First-principles data

| formula | case | functional | remark | result |
|---|---|---|---|---|
| Cd–Se bond scission in Cd(OH)(H2O)2-SeH, a molecular model of CdSe, via acidic hydrolysis with H3O⁺ in water | 3 further explicit waters, etchant at 1 mol/L, hydrolysis | ωB97M-V/SMD//B3LYP-D4 | this method missed its lab check; includes the metal's uptake of water; the metal may hold too few waters | free energy of the pre-reaction complex with respect to the isolated reactants at 25 °C -56.6 kJ mol⁻¹; G_rel of the product complex (25 °C, reference: infinitely separated reactants) -14.8 kJ mol⁻¹ |
| aqueous cleavage of the Si-O bond of Si(CH3)3-OSiH3 (a cluster model of a low-k organosilicate) by HF with acetic acid | 3 further explicit waters, etchant at 1 mol/L, its parts already together, direct path with no adduct | PBE0-D3(BJ)/SMD//B3LYP-D4 | this method missed its lab check | free energy of the pre-reaction complex with respect to the isolated reactants at 25 °C 21.3 kJ mol⁻¹ |
| Zr–O bond scission in Zr(OH)3-OZr(OH)3, a molecular model of ZrO2, via acidic hydrolysis with H3O⁺ in water | 4 further explicit waters, etchant at 1 mol/L, hydrolysis | r²SCAN-D4/SMD//B3LYP-D4 | this method missed its lab check; includes the metal's uptake of water; the metal may hold too few waters; forms with a further bridge, which can be much lower, were left out | free energy of the pre-reaction complex with respect to the isolated reactants at 25 °C -115.5 kJ mol⁻¹; Gibbs free energy of activation for Zr–O bond cleavage at 25 °C relative to the separated reactants -67.6 kJ mol⁻¹; G_rel of the product complex (25 °C, reference: infinitely separated reactants) -100.8 kJ mol⁻¹ |
| neutral Al–O bond hydrolysis in AlCl2(H2O)–OAl(OH)2(H2O) (Al2O3 cluster model) in water | 3 further explicit waters, in pure water, hydrolysis | LC-ωPBE-D3(BJ)/SMD//B3LYP-D4 | this method missed its lab check; includes the metal's uptake of water; the metal may hold too few waters; forms with a further bridge, which can be much lower, were left out | free energy of the pre-reaction complex with respect to the isolated reactants at 25 °C -39.2 kJ mol⁻¹; Gibbs free energy of activation for Al–O bond cleavage at 25 °C relative to the separated reactants 10.9 kJ mol⁻¹; G_rel of the product complex (25 °C, reference: infinitely separated reactants) -23.7 kJ mol⁻¹ |
| aqueous germanium–germanium bond oxidation in the GeH2(GeH3)–GeH3 cluster model of Ge with HO2⁻ as the oxidant | 4 further explicit waters, etchant at 1 mol/L, one-step oxidation | ωB97M-V/SMD//B3LYP-D4 | this method missed its lab check | free energy of the pre-reaction complex with respect to the isolated reactants at 25 °C 15.6 kJ mol⁻¹; G_rel of the product complex (25 °C, reference: infinitely separated reactants) -321.0 kJ mol⁻¹ |
| neutral aqueous hydrolysis of SiH(SiH3)F-H (a molecular model of silicon) at the Si–H bond | 3 further explicit waters, in pure water, associative path | PBE0-D3(BJ)/SMD//B3LYP-D4 | this method missed its lab check | free energy of the pre-reaction complex with respect to the isolated reactants at 25 °C 18.5 kJ mol⁻¹; free energy of the adduct intermediate relative to the isolated reactants at 25 °C 58.7 kJ mol⁻¹; Gibbs free energy ΔG at 25 °C of the second transition state, in which the Si–H bond breaks and hydrogen is transferred, referenced to infinitely separated reactants 60.6 kJ mol⁻¹; G_rel of the product complex (25 °C, reference: infinitely separated reactants) -63.3 kJ mol⁻¹ |
| OH⁻-mediated aqueous cleavage, with N(CH3)4⁺, of the Si-Si bond of SiH-Si at a cage corner, in a ten-atom silicon cluster model capped with H mimicking a (111) face | 3 further explicit waters, etchant at 1 mol/L, its parts already together, associative path | ωB97M-V/SMD//B3LYP-D4 | this method missed its lab check | free energy of the pre-reaction complex with respect to the isolated reactants at 25 °C 25.6 kJ mol⁻¹; G(TS1) − G(separated reactants) for Si–O formation at 25 °C 49.8 kJ mol⁻¹; relative Gibbs energy of intermediate 1 (adduct, 25 °C, separated reactants = 0) 20.3 kJ mol⁻¹; Gibbs energy of the 2nd intermediate with respect to the infinitely separated reactants at 25 °C (bond ruptured, new group attached to the centre) 21.8 kJ mol⁻¹; Gibbs free energy change at 25 °C from the isolated reactants to the third transition state (transfer of hydrogen) 45.4 kJ mol⁻¹; G_rel of the product complex (25 °C, reference: infinitely separated reactants) -48.8 kJ mol⁻¹ |
| the aqueous cleavage of the Zr-O bond of Zr(OH)F2-OZr(OH)3 (a cluster model of ZrO2) by acid hydrolysis with H3O⁺ | 3 further explicit waters, etchant at 1 mol/L, hydrolysis | ωB97M-V/C-PCM//B3LYP-D4 | this method missed its lab check; includes the metal's uptake of water; the metal may hold too few waters; forms with a further bridge, which can be much lower, were left out | free energy of the pre-reaction complex with respect to the isolated reactants at 25 °C -170.8 kJ mol⁻¹; Gibbs free energy of activation for Zr–O bond cleavage at 25 °C relative to the separated reactants -101.1 kJ mol⁻¹; G_rel of the product complex (25 °C, reference: infinitely separated reactants) -127.3 kJ mol⁻¹ |
| breaking of the Si-N bond of the SiN_x model cluster Si(NH2)2F-NHSiH3 by the H3PO4/H3O⁺ pair in water | 3 further explicit waters, etchant at 1 mol/L, its parts already together, associative path | ωB97M-V/SMD//B3LYP-D4 | this method missed its lab check | free energy of the pre-reaction complex with respect to the isolated reactants at 25 °C -7.4 kJ mol⁻¹; relative Gibbs energy of intermediate 1 (adduct, 25 °C, separated reactants = 0) -36.9 kJ mol⁻¹; free energy at 25 °C of the second activated complex (3 hydrogen transfers) relative to the sum of the individual reactant free energies -29.3 kJ mol⁻¹; second-intermediate free energy referenced to the free reactants (adduct, 25 °C) -76.5 kJ mol⁻¹; G_rel of the 3rd TS (Si-O bond-forming step, T = 25 °C, zero at separated reactants) -33.6 kJ mol⁻¹; Gibbs free energy of the third intermediate (adduct) relative to the separated reactants at 25 °C -79.7 kJ mol⁻¹ |
| Ga–O bond scission in GaCl2(H2O)-OGa(OH)2(H2O), a molecular model of Ga2O3, via acidic hydrolysis with H3O⁺ in water | 3 further explicit waters, etchant at 1 mol/L, hydrolysis | LC-ωPBE-D3(BJ)/SMD//B3LYP-D4 | this method missed its lab check; includes the metal's uptake of water; the metal may hold too few waters; forms with a further bridge, which can be much lower, were left out | free energy of the pre-reaction complex with respect to the isolated reactants at 25 °C -6.4 kJ mol⁻¹; Gibbs free energy of activation for Ga–O bond cleavage at 25 °C relative to the separated reactants 20.1 kJ mol⁻¹; G_rel of the product complex (25 °C, reference: infinitely separated reactants) 5.2 kJ mol⁻¹ |
| NH3-mediated hydrolytic cleavage of the Si–H bond of SiF3-H in water | 3 further explicit waters, etchant at 1 mol/L, associative path | PBE0-D3(BJ)/SMD//B3LYP-D4 | this method missed its lab check | free energy of the pre-reaction complex with respect to the isolated reactants at 25 °C 33.2 kJ mol⁻¹; relative Gibbs energy of intermediate 1 (adduct, 25 °C, separated reactants = 0) -40.6 kJ mol⁻¹; Gibbs energy of the Si–O bond-forming transition state (TS2) at 25 °C measured from the reactants at infinite separation -0.7 kJ mol⁻¹; second-intermediate free energy referenced to the free reactants (adduct, 25 °C) -3.5 kJ mol⁻¹; Gibbs energy of the third transition state relative to the separated reactants (Si-H breaks and 3 H transfers, 25 °C) 45.4 kJ/mol; G_rel of the product complex (25 °C, reference: infinitely separated reactants) -116.4 kJ mol⁻¹ |
| the aqueous cleavage of the Si-N bond of Si(OSiH3)3-NHSiH3 (a cluster model of silicon oxynitride) by water (helped by NH3) | 3 further explicit waters, etchant at 1 mol/L, associative path | LC-ωPBE-D3(BJ)/SMD//B3LYP-D4 | this method missed its lab check | free energy of the pre-reaction complex with respect to the isolated reactants at 25 °C 32.5 kJ mol⁻¹; G(TS1) − G(separated reactants) for Si–O formation at 25 °C 54.3 kJ mol⁻¹; relative Gibbs energy of intermediate 1 (adduct, 25 °C, separated reactants = 0) 49.4 kJ mol⁻¹; second-intermediate free energy referenced to the free reactants (adduct, 25 °C) 29.1 kJ mol⁻¹; Gibbs free energy change at 25 °C from the isolated reactants to the third transition state (transfer of hydrogen) 54.9 kJ mol⁻¹; Gibbs free energy of the third intermediate (adduct) relative to the separated reactants at 25 °C 26.5 kJ mol⁻¹ |